DFT results

Formula & Symmetry & Theory & Result \\
\hline
MnCoAs & P-62m, No. 189 & DFT (r2SCAN) & imaginary part of the interband dielectric function at 0.5 eV 57; imaginary part of the interband dielectric function at 0.75 eV 30; imaginary part of the interband dielectric function at 1 eV 20; imaginary part of the interband dielectric function at 1.25 eV 20; imaginary part of the interband dielectric function at 1.5 eV 22; imaginary part of the interband dielectric function at 2 eV 20 \\
Ba3RhC4 & C2/m & DFT (r2SCAN) & imaginary part of the interband dielectric function at 0.5 eV 5.3; imaginary part of the interband dielectric function at 0.75 eV 1.3; imaginary part of the interband dielectric function at 1 eV 1.9; imaginary part of the interband dielectric function at 1.25 eV 4.2; imaginary part of the interband dielectric function at 1.5 eV 6.3; imaginary part of the interband dielectric function at 2 eV 10 \\
Hf2NbPt & P4/mmm, No. 123 & DFT (r2SCAN) & imaginary part of the interband dielectric function at 0.5 eV 66; imaginary part of the interband dielectric function at 0.75 eV 58; imaginary part of the interband dielectric function at 1 eV 37; imaginary part of the interband dielectric function at 1.25 eV 30; imaginary part of the interband dielectric function at 1.5 eV 27; imaginary part of the interband dielectric function at 2 eV 21 \\
Y4GaGeN & Cmcm, No. 63 & DFT (r2SCAN) & imaginary part of the interband dielectric function at 0.5 eV 23; imaginary part of the interband dielectric function at 0.75 eV 29; imaginary part of the interband dielectric function at 1 eV 26; imaginary part of the interband dielectric function at 1.25 eV 22; imaginary part of the interband dielectric function at 1.5 eV 21; imaginary part of the interband dielectric function at 2 eV 14 \\
Sc2Pt3Si5 & Ibam & DFT (r2SCAN) & imaginary part of the interband dielectric function at 0.5 eV 47; imaginary part of the interband dielectric function at 0.75 eV 27; imaginary part of the interband dielectric function at 1 eV 28; imaginary part of the interband dielectric function at 1.25 eV 29; imaginary part of the interband dielectric function at 1.5 eV 24; imaginary part of the interband dielectric function at 2 eV 21 \\
LaPd2B2C & I4/mmm, No. 139 & DFT (r2SCAN) & imaginary part of the interband dielectric function at 3 eV 12; imaginary part of the interband dielectric function at 5 eV 6.9 \\
Sr2Au4ZnSi3 & P-4m2, No. 115 & DFT (r2SCAN) & imaginary part of the interband dielectric function at 3 eV 7.9; imaginary part of the interband dielectric function at 5 eV 6.2 \\
LaMgNi2Ge2 & P-3m1 & DFT (r2SCAN) & imaginary part of the interband dielectric function at 3 eV 10; imaginary part of the interband dielectric function at 5 eV 9.5 \\